First-principles data

Formula & Space group & Functional & D$_{calc}$ [g/cm3] & Energy above the convex hull of competing phases [meV/atom] & Cohesive energy [eV/atom] \\
\hline
Li2LaSiN3 & C2/m & DFT (r2SCAN) & 4.10 & 128 & 4.87 \\